Computed values

aqueous [Al(C₉H₆NO)(H₂O)₄]²⁺ ion, octahedral, singlet, ligand bound by 1 phenolic O and 1 ring N; ligand, in any protonation state: 8-hydroxyquinolinate | ωB97M-V/SMD//B3LYP-D4 with no outer waters | IAO-derived charge on the aluminum atom: 1.50 e | intrinsic atomic orbital charge on the 8-hydroxyquinolinate ligand: -0.40 e | average intrinsic atomic orbital (IAO) charge per coordinated water molecule: 0.22 e | q_IAO(most positive H): 0.458 e
aqueous [Al(C2H4NO2)(H2O)4]²⁺, octahedral, singlet, ligand bound by 1 amine N and 1 carboxyl O; ligand, in any protonation state: glycinate | ωB97M-V/SMD//B3LYP-D4 with no outer waters | IAO-derived charge on the aluminum atom: 1.53 e | IAO charge on the glycinate ligand: -0.43 e | average intrinsic atomic orbital (IAO) charge per coordinated water molecule: 0.23 e | q_IAO(most positive H): 0.460 e